Bi2MgPtO6 (P21/c) | DFT-r2SCAN | formation energy per atom: -1.44 eV/atom
Ba4Au3Si20 (Pm-3n) | DFT-r2SCAN | formation energy per atom: -0.33 eV/atom